DFT-PBEsol gives monoclinic Mg3CaH4As4 (P2, #3) an As-site bond distance averaged over the first neighbor shell of 1.554 Å.

DFT-PBEsol predicts that AgAs3O6 (P2/m) has an As-site bond distance averaged over the first neighbor shell of 2.272 Å.

DFT-r2SCAN predicts that monoclinic Al2GaBAs4 (Pm, #6) has an As-site bond distance averaged over the first neighbor shell of 2.323 Å.

DFT-r2SCAN gives monoclinic AlGaB2As4 (Cm, #8) an As-site bond distance averaged over the first neighbor shell of 2.137 Å.

DFT-r2SCAN gives monoclinic In2BNAs2 (Cm, #8) an As-site bond distance averaged over the first neighbor shell of 2.211 Å.

DFT-PBEsol predicts that monoclinic sodium lithium arsenide Na2LiAs9 (C2/m, #12) (remark: doubtful: a label or description may not fit the structure that was computed) has an As-site bond distance averaged over the first neighbor shell of 2.488 Å.

DFT-r2SCAN gives monoclinic AlGaInYAs4 (Pm, #6) an As-site bond distance averaged over the first neighbor shell of 2.561 Å.